r2SCAN meta-GGA gives an additional F atom in a-Ta36Si14N50 (mean over cells, at the highest saddle of the easiest endless path) (remark: a learned potential made the glass) a distance from F to the nearest host atom of 1.99 Å and a coordination number of F of 4.3.
CCSD(T)//PBE0-D3(BJ) gives the gas-phase reaction TaF4Cl → TaF4 + Cl a bond dissociation enthalpy at 298 K of 411.9 kJ/mol.
r2SCAN+rVV10//rev-vdW-DF2 predicts that cyclo[C(CH2CH3)CH2CH2CH2CH2] on the Si termination of IrSi(011) (axis setting b < a < c) (remark: the same calculation in rev-vdW-DF2 missed its lab check) has a formation energy (against CH4(g) and H2(g)) of 4.44 eV.
r2SCAN on HSE06 geometries predicts that Fe on the Ga site in monoclinic Ga2O3 (charge +1, spin 2, on the Ga site with 6 O at a mean 2.00 Å, about C1 symmetry, nucleus: Fe with 6 O at 1.84 to 2.16 Å, part of the defect and with the most spin) (remark: transition-metal guests' couplings missed their lab check; the ground state is unsure; the orbital term is left out, and may be large) has an isotropic ⁵⁷Fe hyperfine coupling a of -13.7 MHz and an axial ⁵⁷Fe hyperfine coupling b (A∥ = a + 2b) of 3.72 MHz.
r2SCAN+rVV10 gives the (010) surface of NiSi (indexed in Pnma with b as the shortest axis), initially clean, following adsorption of 0.9 bromine atoms per nm² (1.13 nm² cell) (remark: the starting surface has a lower form) a mean Bader charge before the modification (surface Si bonded to 1 Br of the added atoms) of 0.28 e, a mean Bader charge after the modification (surface Si bonded to 1 Br of the added atoms) of 0.77 e, a mean length of the intact back bonds to Ni, Si before the modification (surface Si bonded to 1 Br of the added atoms) of 2.349 Å and a mean length of the intact back bonds to Ni, Si after the modification (surface Si bonded to 1 Br of the added atoms) of 2.394 Å.
transition-state theory on optB88-vdW//r2SCAN+rVV10 predicts that RuO4 adsorbed on a full inhibitor layer of pyridine (bound by pyridine → C5H4N* + ½ H2; 4.7 per nm²) on pristine Cu(111) (1.48 nm² cell) (remark: not checked against measurements; the inhibitors move aside, over an unknown barrier; with estimated vibrations) has a Arrhenius activation energy of molecular desorption (250 °C) of 1.84 eV, a log10 of the rate constant of molecular desorption in s⁻¹ (150 °C) of -4.9, a log10 of the rate constant of molecular desorption in s⁻¹ (250 °C) of -0.7 and a log10 of the rate constant of molecular desorption in s⁻¹ (350 °C) of 2.2.
HSE06 hybrid DFT predicts that Ca on the Al site in wurtzite AlN (in its lowest form at each charge) (remark: not checked against measurements) has a change in formation energy at a hydrostatic volume change of -1.5% (charge -1, Fermi level at the valence band top) of 253 meV, a change in formation energy at a hydrostatic volume change of +1.5% (charge -1, Fermi level at the valence band top) of -249 meV, a change in formation energy at -2% biaxial strain in the (001) plane (charge -1, Fermi level at the valence band top) of 745 meV, a change in formation energy at +2% biaxial strain in the (001) plane (charge -1, Fermi level at the valence band top) of -789 meV, a change in formation energy at -1% strain under uniaxial stress along [100] in the most favourable orientation (charge -1, Fermi level at the valence band top) of 138 meV and a change in formation energy at +1% strain under uniaxial stress along [100] in the most favourable orientation (charge -1, Fermi level at the valence band top) of -143 meV.
ωB97M-V/SMD//B3LYP-D4 gives the aqueous Si(OSiH3)3-OH + H2PO4⁻ reaction (Si–O cleavage, SiO2 cluster model) (3 further explicit waters, etchant at 1 mol/L, associative path) (remark: this method missed its lab check) a Gibbs energy barrier at 25 °C (largest rise from the reactants or any minimum reached first) of 52.1 kJ/mol, a log10 of the Eyring rate per bond in s⁻¹ (25 °C, 1 mol/L of etchant) of 3.7 and a log10 of the second-order Eyring rate constant per bond in L mol⁻¹ s⁻¹ (25 °C, dilute limit) of 3.7.
LC-ωPBE-D3(BJ)/SMD//B3LYP-D4 with no outer waters predicts that the aqueous conversion of [Cu(C2H8N2)2(H2O)2]²⁺ (octahedral, doublet, ligand bound by 4 amine N) to [Cu(C2H8N2)2(H2O)]²⁺ (square pyramidal, doublet, ligand bound by 4 amine N) (balanced by liquid water; ligand, in any protonation state: ethylenediamine) (remark: not checked against measurements) has a standard Gibbs energy change at 25 °C of -6.8 kJ/mol.
RPBE//rev-vdW-DF2 predicts that adsorbed SiClF2 on the Si-terminated (011) facet of PtSi (axes chosen so that b < a < c) (remark: the same calculation in rev-vdW-DF2 missed its lab check) has a formation energy (against HF(g), SiH4(g), HCl(g) and H2(g)) of -3.49 eV.
r2SCAN on r2SCAN+rVV10 geometries gives a C atom (in C2H6N; bonded to 3 H and N; one of 2 alike) of the adsorbed product of the step SiMe3(NMe2) → SiMe3* + NMe2* on clean bixbyite In2O3(111) surface (coverage 0.56 per nm²) (remark: the product may have lower forms) a Bader charge of C (ground state) of 0.39 e, a Bader charge of C (with the core hole, counting its charge) of -0.75 e, an adsorbate's gain of Bader electrons with the core hole (which overstates the charge transfer) of 0.22 and a range of the initial-state C 1s shifts over the like atoms (highest less lowest) of 0.34 eV.
LAK on r2SCAN geometries predicts that an In atom (bonded to 6 O; 2.60 Å from the defect) at an O vacancy holding two H (charge +2; as one H on metal and a hydroxyl; the missing O was bonded to 2 Ga and 2 Zn; nearest metals Ga at 1.8 Å, Ga at 1.9 Å, Zn at 2.6 Å, Zn at 3.4 Å and Zn at 3.6 Å) in a-InGaZnO4 (low density, 5.24 g/cc) (remark: such values missed their lab check, which had only other elements; a learned potential made the glass; includes a lasting rearrangement of the glass) has a quadrupole coupling C_Q of ¹¹⁵In of -170 MHz.